When RbCsO [No. 216] is calculated with PBEsol, the hole effective mass mh* harmonically averaged over directions is 2.344 m0, the GH is 6.22 GPa, the isotropic Young's modulus in the Voigt–Reuss–Hill (VRH) scheme is 17.30 GPa, the C11 is 64.87 GPa and the C12 is 7.27 GPa.

When Ca4N2BrI [No. 166] is calculated with r²SCAN+SOC, the calculated min. direct gap is 2.809 eV.

When LaAuGa2 [No. 166] ((0001) biaxial strain, ε = +3%) is calculated with HSE06, the calculated Eg is 0.00 eV.

When WCu5 [C2/m] is calculated with HSE12s, the calculated Eg is 0.00 eV.

We ran r²SCAN on AlP [P42/mnm] and found that its energy difference ΔE with respect to the zincblende phase is 72.45 meV/atom.

When Li7P [No. 225] is calculated with MN15-L, the calculated Eg is 0.00 eV.

When Sr2Ca2Bi2S [No. 139] (under uniaxial strain of -3% in the [001] direction) is calculated with HSE06, the calculated min. direct gap is 1.101 eV, the strain energy Es is 8.371 meV/atom and the longitudinal stress in uniaxial tension (+) or compression (−) is -2.725 GPa.

When In3Ga3SSe5 [No. 8] is calculated with SevenNet-0+D3(BJ) (machine-learned potential), the bulk modulus is 28 GPa.